DFT results

Calculations on a neutral Mo vacancy (VMo) (site 4 of 5) in tungsten molybdenum carbide (WMo$_{5}$C$_{3}$) in Cm, no. 8 (36 atoms/cell) with DFT-PBEsol yield a density of electronic states g(E) within roughly 0.4 eV on either side of the Fermi level of 0.490 states/eV per atom. With DFT-HSE06, we obtain for Hf$_{2}$ZrNi$_{2}$Pd$_{2}$As$_{4}$ in Fmm2, no. 42 a theoretical density of 8.768 g/cc, a nearest-neighbor distance averaged over all atoms of 2.506 Å, a lattice parameter along the a axis of 8.265 Å, a lattice constant b of 8.337 Å, a lattice constant c of 11.85 Å and an average nearest-neighbor distance around Ni (CN = 7) of 2.502 Å. Calculations on Mg2Pd4In3 in P-3m1 with DFT-PBEsol yield a B$_{0}$ of 108 GPa. With DFT-HSE06, we obtain for a neutral Pb vacancy (VPb) in Pb$_{2}$CdSe$_{2}$Te in P-3m1, no. 164 (24-atom supercell, referenced to the pure elements) (remark: doubtful: it includes the strain energy of another functional's geometry) an energy of formation of 2.35 eV. With DFT-HSE06, we obtain for a thin (101)-oriented layer of calcium tungsten nitride (Ca$_{3}$W$_{2}$N$_{6}$) (approximately 8 Å thick, indexed in the unit cell of the ordered structure) a computed band gap E$_{g}$ of 1.76 eV. With DFT-r2SCAN, we obtain for the (10-10) face of Cu$_{5}$In intermetallic in P-62m, no. 189 (thickness t = 11.9 Å) a surface formation energy of 1.65 J/m^2. Calculations on a neutral H vacancy (VH) (2-fold site) in KH$_{3}$Cu$_{2}$P$_{2}$O$_{8}$F$_{2}$ in C2/m, no. 12 (36-atom supercell, referenced to the pure elements) with r2SCAN+D3(BJ)-ATM yield an energy of formation of 2.41 eV. Calculations on the (101) face of strontium cobalt zinc phosphide (SrCoZnP) in P4/nmm, no. 129 (thickness t = 3.5 Å) with DFT-PBEsol yield a net magnetization of 0.01 μB per atom. With DFT (LDA), we obtain for neutral H in an interstitial position (H$_{i}$) in tungsten molybdenum carbide (W$_{3}$MoC$_{2}$) in P2/m, no. 10 (36 atoms/cell) a density of electronic states g(E) within roughly 0.4 eV on either side of the Fermi level of 0.508 states/eV per atom. Calculations on a K substitutional on Cs (KCs) in cesium molybdenum fluoride (Cs$_{2}$MoF$_{6}$) in P-3m1, no. 164 (on 1 of 6 sublattice sites) with DFT-PBEsol yield a density of electronic states g(E) within roughly 0.4 eV on either side of the Fermi level of 0.462 states/eV per atom, a spin polarisation in the vicinity of the Fermi level of 100 %, a total magnetization of the cell of 6 μB and a maximum spin magnetic moment on a single atom of 1.216 μB. With DFT-HSE06, we obtain for magnesium nitride (Mg$_{3}$N$_{2}$) in P6$_{3}$/mmc, no. 194 a cell volume per atom of 12.5 A^3/atom. Calculations on a neutral Ru vacancy (VRu) (site 1 of 2) in Ti$_{5}$Ru$_{4}$Pd intermetallic in P4/mmm, no. 123 (40 atoms/cell) with DFT-r2SCAN yield an average outward movement of the atoms coordinating the defect site of -0.060 Å and a maximum host-atom displacement Δr$_{max}$ of 0.062 Å. Calculations on an In substitutional on Ti (InTi) in beta-Ba$_{2}$TiO$_{4}$ (on 1 of 4 sublattice sites) with DFT-r2SCAN yield a lattice parameter along the a axis of 6.192 Å, a lattice constant b of 7.745 Å, a lattice constant c of 12.00 Å, an average of the 4 shortest interatomic distances from the doping site of 2.056 Å and a change in average atomic volume of 2.590 %. With DFT-r2SCAN, we obtain for LaCoPbGeSi in Imm2, no. 44 a computed band gap E$_{g}$ of 0.00 eV. With MACE-MPA-0 (machine-learned potential), we obtain for ZrSi$_{2}$C$_{3}$ in Cm, no. 8 a G$_{H}$ of 65.63 GPa, an E$_{Hill}$ of 175.8 GPa, a ν (Hill average) of 0.339, a longitudinal acoustic velocity (polycrystalline average) of 7.995 km s⁻¹, a v$_{t}$ (polycrystal) of 3.943 km s⁻¹ and a Debye temperature derived from elastic moduli of 575.2 K. Calculations on a Cd substitutional on Zn (CdZn) in Na$_{2}$ZnGe$_{2}$Se$_{6}$ in Fmmm, no. 69 (on 1 of 4 sublattice sites) with DFT-r2SCAN yield a computed largest E$_{g}$ near the Fermi energy of 1.760 eV and a computed occupied-unoccupied gap of 1.760 eV. Experimentally, undoped Na2ZnGe2Se6 (tetragonal) has a band gap of 2.36 eV. With HISS, we obtain for HfTi$_{3}$C$_{2}$N$_{2}$(110) in P4mm, no. 99 (thickness t = 4.4 Å) (remark: doubtful) a workfunction of 2.79 eV. Calculations on Ag$_{2}$AlBSe$_{4}$ in I-4, no. 82 with mBEEF yield an electron effective mass m* of 0.17 m0. With DFT-PBEsol, we obtain for niobium zinc silicide (Nb$_{4}$ZnSi) in P4/mcc, no. 124 a density of electronic states g(E) within roughly 0.4 eV on either side of the Fermi level of 0.712 states/eV per atom. With DFT (LDA), we obtain for Rb$_{4}$AuBr$_{2}$Cl in P2/m, no. 10 a B$_{0}$ of 21 GPa. With PET-OMat-S (machine-learned potential), we obtain for the (100) surface of CaFeNiSi2 in I-4m2 (11.6 Å film) a surface formation energy of 1.58 J/m^2. Calculations on the (100) face of AgCu$_{9}$ intermetallic in Cmmm, no. 65 (thickness t = 5.5 Å) with DFT-r2SCAN yield a nearest-neighbor distance averaged over all atoms of 2.495 Å, a slab thickness between the outermost nuclei of 3.917 Å and a smallest interatomic separation of 2.436 Å. Calculations on monoclinic wolframite-type CuWO$_{4}$(010) in P2/c, no. 13 (thickness t = 5.5 Å) with DFT-HSE06 (remark: not the ground state) yield a nearest-neighbor distance averaged over all atoms of 1.852 Å, a slab thickness between the outermost nuclei of 4.118 Å and a smallest interatomic separation of 1.767 Å. Calculations on a two-dimensional structure of Sc$_{2}$Bi$_{2}$Sb$_{2}$Te$_{9}$ in Cm, no. 8 (1L) with rVV10 yield an electron effective mass m* of 1.24 m0. Calculations on rhombohedral La$_{2}$CoMnO$_{6}$(11-20) (thickness t = 5.5 Å) with SevenNet-0 (machine-learned potential) yield a surface formation energy of 0.72 J/m^2. Calculations on Rh$_{4}$Cu$_{5}$ intermetallic in I4/mmm, no. 139 with DFT-r2SCAN yield a formation enthalpy of 0.06 eV atom⁻¹. Calculations on DyOF in R-3m with DFT-HSE06 (remark: doubtful: the run may have ended in a false, metastable or unconverged electronic or spin state) yield a computed band gap E$_{g}$ of 0.00 eV. With DFT-HSE06, we obtain for an O substitutional on N (ON) in InGa$_{3}$N$_{2}$As$_{2}$ in Cmm2, no. 35 (on 1 of 8 sublattice sites) a density of electronic states g(E) within roughly 0.4 eV on either side of the Fermi level of 0.075 states/eV per atom. Calculations on the (110) surface of Ti5In4Al in P4/mmm (8.3 Å film) with HSE12s yield a workfunction of 4.21 eV. Calculations on the (100) face of MoPd$_{3}$ intermetallic in I4/mmm, no. 139 (thickness t = 3.8 Å) with DFT (LDA) yield a density of electronic states g(E) within roughly 0.2 eV on either side of the Fermi level of 1.280 states/eV per atom. Calculations on a Mo substitutional on Nb (MoNb) (next to 8 Nb) in Nb$_{3}$Ru intermetallic in P4/mmm, no. 123 (on 1 of 24 sublattice sites) with SG4 yield a density of electronic states g(E) within roughly 0.4 eV on either side of the Fermi level of 0.624 states/eV per atom. Calculations on a two-dimensional structure of indium aluminum sulfide (InAlS$_{3}$) in C2/m, no. 12 (1L) with optPBE-vdW yield an IP of 7.04 eV.